{"compound": "4H-silicon carbide", "space_group": "P63mc, #186", "system": "manganese-for-silicon substitution, 4H polytype, charge -2, spin 5/2, on the hexagonal site of Si, about C3v symmetry, nucleus: C with 4 Si at 1.88 to 1.90 Å, 3.61 Å from the atom with the most spin, mean of 3 alike", "method": "PBEsol on HSE06 geometries", "¹³C Fermi contact term a [MHz]": 0.80, "b(¹³C) (where A∥ = a + 2b) [MHz]": 0.34, "net spin within the atom's Voronoi cell [electrons]": 0.008}
{"compound": "cubic diamond (carbon)", "system": "substitutional fluorine, charge -1, spin 1, about C3v symmetry, nucleus: C with 4 C at 1.53 to 1.55 Å, 2.34 Å from the atom with the most spin, mean of 6 alike", "method": "PBEsol on HSE06 geometries", "¹³C Fermi contact term a [MHz]": 13.8, "b(¹³C) (where A∥ = a + 2b) [MHz]": 1.44, "net spin within the atom's Voronoi cell [electrons]": 0.025}